Computed values

According to r2SCAN, CaTiPd2 (P4/mmm, #123) has a reflectance (λ = 450 nm) of 38 %, a reflectance (λ = 550 nm) of 53 %, a reflectance (λ = 633 nm) of 60 % and a reflectance (λ = 650 nm) of 60 %.